According to r2SCAN+rVV10, a C atom (in C10H9Co2O4; bonded to C, and to 3 Ir of the surface) of reacted dicobalt hexacarbonyl tert-butylacetylene (split into C10H9Co2O4 (on Ir), 2 × CO (on Ir) and H (on Ir)) on pristine iridium (111) substrate (coverage 0.63 per nm²) (remark: other products may be lower) has a bond length C-C of 1.41 Å, a shortest bond length C-Ir (to the surface) of 2.03 Å, a longest bond length C-Ir (to the surface) of 2.09 Å and a height above the adsorbate-free surface's top heavy atom of 1.4 Å.